compound & symmetry & case & method & calculated E$_{g}$ (direct) [eV] \\
\hline
AlIn$_{2}$P$_{2}$As & P3m1, trigonal & (0001)-plane biaxial strain: -1.5% & HSE06@PBE & 1.578 \\
HfAl$_{2}$BaO$_{6}$ & Imm2, orthorhombic & in the SrAl$_{2}$HfO$_{6}$ lattice & HSE06@PBE & 5.688 \\
SnRb$_{2}$F$_{6}$ & P$\bar{3}$m1, trigonal & - & HSE06@PBE & 7.492 \\
AlB$_{3}$N$_{2}$As$_{2}$ & Pmm2, orthorhombic & - & rev-vdW-DF2 & 0.997 \\